DFT results

| Crystal | Space group | Theory | Volume per atom [A^3/atom] |
|---|---|---|---|
| ordered Zn0.125Cd0.875S0.5Se0.375Te0.125 | Pm, #6 | Stillinger-Weber (force field) | 26.3 |